First-principles data

rhombohedral Mg1 Pt3 [R-3m, no. 166] by DFT (r2SCAN) => net magnetization 0.00 μB/atom
orthorhombic F1 Nd1 O6 Ta2 [Imma, no. 74] by r²SCAN+rVV10 (remark: 4f moments left out) => net magnetization 0.00 μB/atom